formula & symmetry & case & method & remark & result \\
\hline
Ta0.5Ti0.5B2 & P6/mmm & random solid solution & DFT-r2SCAN & - & formation enthalpy -0.9 eV atom⁻¹ \\
KC3O4N3 & C2/m & substitutional S on the O site, chemical potentials from equilibrium with the compound's decomposition products, position 8j, (x, y, z) = (0.19, 0.25, 0.69) & r²SCAN with HSE06 band edges & further charges may be stable & formation energy for E_F in the middle of the band gap 0.37 eV \\
ordered ZnTe0.125Se0.875 & F-43m & small hole polaron & DFT-r2SCAN & no self-trapped carrier was found & polaron binding energy 0.00 eV \\
Ca10V3O12(PO4)3F2(0001) surface & P-6 & outermost layer a half-occupied layer of Ca, subsurface 3 O and Ca3V3O6F, from the bulk band edges & DFT-r2SCAN & - & IP 6.6 eV \\
2H-moly disulfide & P63/mmc & substitutional As on the Mo site & r²SCAN+rVV10 with HSE06 band edges & - & ZPL of the conduction-band-to-defect transition (initial charge state 0) 1.10 eV; Franck–Condon shift for electron capture at charge 0 0.06 eV; PL band maximum ħω_max for radiative capture of a CBM electron in charge state 0 1.05 eV; spectral width of the emission at T = 300 K (e⁻ capture, initial q = 0) 0.13 eV \\
CaCuAs & P63/mmc & Cu on Ca's site & r²SCAN with HSE06 band edges & - & trap level E_t − E_v (0/-1) 0.01 eV; trap depth E_c − E_t (0/-1) 0.51 eV \\
Bi3In5S12 & C2/m & Bi vacancy, most favourable growth environment for this defect, position 4i, (x, y, z) = (0.45, 0, 0.29) & r²SCAN with HSE06 band edges & further charges may be stable & formation energy for E_F in the middle of the band gap 1.01 eV \\
Tl2Hg3S4(20-1) surface & C2/c & outermost layer S, subsurface Hg and Tl & r²SCAN+rVV10 & - & shift of the outer S atoms toward the vacuum, relative to the slab midplane -0.03 Å \\
BaCu2Se2 & Pnma & neutral Ba vacancy, Ba-rich & DFT-r2SCAN & - & formation energy E_f 4.2 eV \\
LaPd2SbP(001) surface & P4/nmm & outermost layer a half-occupied layer of La, subsurface Pd & DFT-r2SCAN & - & WF 1.9 eV \\
ordered Hf0.75Ti0.25N(110) surface & Pm-3m & outermost layer a half-occupied layer of Hf2N2, subsurface HfTiN2 & DFT-r2SCAN & - & WF 2.5 eV \\
InAsSe3 & C2/m & substitutional N on the Se site, Wyck. 4i, x/a = 0.43, y/b = 0, z/c = 0.81 & r²SCAN+rVV10 with HSE06 band edges & further charges may be stable & number of unpaired electrons in the +2 charge state 1; number of unpaired electrons in the 0 charge state 1; number of unpaired electrons in the -1 charge state 0.00 \\
silicon(IV) selenide & I-42d & substitutional Ni on the Si site, at the chemical potential limit most favorable to the defect & r²SCAN+rVV10 with HSE06 band edges & - & defect formation energy ΔH_D,q (q = +2, E_F = E_V) 1.70 eV; defect formation energy ΔH_D,q (q = +1, E_F = E_V) 1.51 eV; defect formation energy ΔH_D,q (q = 0, E_F = E_V) 1.79 eV; defect formation energy ΔH_D,q (q = -1, E_F = E_V) 2.83 eV; defect formation energy ΔH_D,q (q = -2, E_F = E_V) 4.78 eV; defect formation energy ΔH_D,q (q = -3, E_F = E_V) 8.37 eV \\
Ta1.875Ru0.125O5 & C2/c & random solid solution & DFT-r2SCAN & - & formation enthalpy -3.0 eV atom⁻¹ \\
c-diindium trioxide & - & substitutional F on the O site paired with F in an interstitial position & DFT-HSE06 & F_i can rearrange into a lower defect & binding energy E_b (> 0 is attractive) for Fermi energy at mid-gap 0.87 eV; binding energy E_b (> 0 is attractive) for Fermi energy at the conduction band edge 0.87 eV; binding energy E_b (> 0 is attractive) for neutral pair from neutral constituents 2.48 eV \\
Ba2SiTe4(010) surface & P21/m & outermost layer Te, subsurface Ba2SiTe2 & r²SCAN+rVV10 & - & direction-averaged surface stress (tensile positive) 0.0 N/m \\
Sr3Se2S & P-3m1 & (10-10) surface, ending in Se (out of SrSe) over Sr (out of SrSe) and SrS, from the bulk band edges & DFT-HSE06 & - & CBM depth below vacuum 3.9 eV \\
Sr4Nb2O9 & P63/m & O vacancy, most favourable growth environment for this defect, position 12i, (x, y, z) = (0.08, 0.35, 0.6) & r²SCAN with HSE06 band edges & further charges may be stable & defect formation energy ΔH_D,q (q = +2, E_F = E_V) -5.73 eV; defect formation energy ΔH_D,q (q = +1, E_F = E_V) -2.42 eV; defect formation energy ΔH_D,q (q = 0, E_F = E_V) 1.30 eV \\
aluminium arsenide & F-43m & Cl interstitial migration, zinc-blende, q=+1 & DFT-r2SCAN & - & migration barrier in all three dimensions 1.29 eV \\
weberite-type Y3TaO7(110) surface & C2221 & outermost layer O, subsurface O, O and O, from the bulk band edges & DFT-r2SCAN & - & CBM depth below vacuum 3.0 eV \\
RuNb3S6(0001) surface & P6322 & outermost layer Ru, subsurface 3 S and, on the other side, outermost layer 3 S, subsurface 3 Nb & DFT-r2SCAN & - & mean surface energy γ 0.98 J m-2; mean tensile surface stress averaged over in-plane directions -0.3 N/m \\
V3GaC2(10-11) surface & P63/mmc & outermost layer V, subsurface C, Ga (out of GaC), V, V, V, C (out of GaC) and C & DFT-r2SCAN & - & WF 3.7 eV \\
GaPoBr & P21/c & Po interstitial & r²SCAN+rVV10 with HSE06 band edges & further charges may be stable & number of unpaired electrons in the +2 charge state 0.00; number of unpaired electrons in the 0 charge state 0.00; number of unpaired electrons in the -1 charge state 1; number of unpaired electrons in the -2 charge state 0.00 \\
BaSi6ON8(110) surface & Imm2 & outermost layer a half-occupied layer of Ba, subsurface N & DFT-r2SCAN & - & shift of the outer Ba atoms toward the vacuum, relative to the slab midplane -0.47 Å \\